Calculated properties

According to r2SCAN on rescaled RPBE geometries, interstitial I in Ni (space group Fm-3m) (ferromagnetic, I takes a site of Ni and pushes that atom out, under 1 bar of I2, if no compound forms) (remark: not checked against measurements; the lowest interstitial has a host atom off its site, which may take a high barrier to reach; in the undisturbed crystal it would dissolve less, bind to vacancies more strongly and perhaps move faster; the small cell strains the interstitial, raising its energy; this functional tends to overestimate metals' moments) has a log10 of the iodine solubility (atoms per host atom) at 100 °C of -108.4, a log10 of the iodine solubility (atoms per host atom) at 400 °C of -61.5 and a log10 of the iodine solubility (atoms per host atom) at 800 °C of -39.7.